Calculated properties

Calculations on the Hf-Nb-Zn compound HfNbZn2 (space group Fm-3m) with rSCAN yield a density of states within about 0.2 eV of the Fermi level of 0.964 states/eV per atom and a mean Fermi velocity of 2.629 10⁵ m/s.

Calculations on Zr2Nb2CN3 (space group Cmmm) with vdW-DF3-opt2 yield a density of states within about 0.2 eV of the Fermi level of 0.344 states/eV per atom.

Calculations on ordered Ta0.5Nb1.5Se (space group P4mm) ((001) in-plane biaxial strain of -3%) with HSE12s+SOC yield a density of states within about 0.2 eV of the Fermi level of 0.551 states/eV per atom.

With GGA-PBEsol, we obtain for ordered Sn0.25Si0.75 (space group Pmn21) (constrained to the GeSi3 lattice) a density of states within about 0.2 eV of the Fermi level of 0.049 states/eV per atom.